DFT results

Compound & Symmetry & System & Theory & Remark & Highest phonon wavenumber at q = 0 (without LO–TO splitting) [1/cm] \\
\hline
CdMgSTe & Pmm2 & ε_biax = -2.25% in the (100) plane, all other strains zero & DFT-PBEsol & without LO-TO splitting & 357 \\
ZrRu3Si2 & P6/mmm & - & BEEF-vdW & without LO-TO splitting & 468 \\
ZrSbSe & Immm & - & DFT-PBEsol & without LO-TO splitting & 250 \\
TiGaAl2 & I4/mmm & - & DFT-HSE06 & without LO-TO splitting & 351 \\
Ni7Al & I4/mmm & (100) in-plane biaxial strain of +0.75% & EAM (force field) & without LO-TO splitting & 365 \\
Mg3CuAl3Ge2 & P-62m & - & DFT-PBEsol & without LO-TO splitting & 327 \\
Pb4MgS5 & R-3m & - & DFT-r2SCAN & without LO-TO splitting & 285 \\
CaAuSi3 & I4mm & - & DFT-PBEsol & without LO-TO splitting & 385 \\
RbKCd2Sb2 & P-3m1 & - & PET-OMAD-S (machine-learned potential) & without LO-TO splitting & 167 \\
ZrNbGa2Sb2 & P4mm & - & DFT-PBEsol & without LO-TO splitting & 217 \\
ZnLi3 & Pm-3m & at the lattice parameters of ZnAg3 & HSEsol & without LO-TO splitting & 413 \\
CaAgSb & F-43m & - & DFT-r2SCAN & without LO-TO splitting & 180 \\
ε-Co3N & - & - & DFT-r2SCAN & doubtful; without LO-TO splitting & 555 \\
MgHg2BeTe4 & P-4m2 & - & DFT-PBEsol & without LO-TO splitting & 417 \\
CuAuCdSiTe4 & I-4 & - & DFT-r2SCAN & without LO-TO splitting & 339 \\
HfTiPd & P4/nmm & - & MACE-MPA-0 (machine-learned potential) & without LO-TO splitting & 274 \\
Nb4VCrC2N4 & Cm & (100) in-plane biaxial strain of -1.5% & DFT-r2SCAN & without LO-TO splitting & 726 \\
KRhSe2 & R-3m & - & DFT-PBEsol & without LO-TO splitting & 235 \\
CuAl & P6/mmm & at the lattice parameters of NiAl & EAM (force field) & without LO-TO splitting & 316 \\
Zr2AgZn6 & P6/mmm & - & DFT-PBEsol & without LO-TO splitting & 235 \\
Hf3GeSn2 & P3m1 & at the lattice parameters of Pb3GeSn2 & DFT-r2SCAN & doubtful: a control may not isolate what it is meant to, or may not be quite as described; without LO-TO splitting & 198 \\
GaSbOS2 & P4/nmm & - & HSE06+D3(BJ) & without LO-TO splitting & 598 \\
HfZr2SiO8 & I-42m & at 5 GPa & DFT-PBEsol & without LO-TO splitting & 846 \\
Li2TeIBr5 & Cm & +2% uniaxial strain along [100] & PET-OMat-S+D3(BJ) (machine-learned potential) & without LO-TO splitting & 274 \\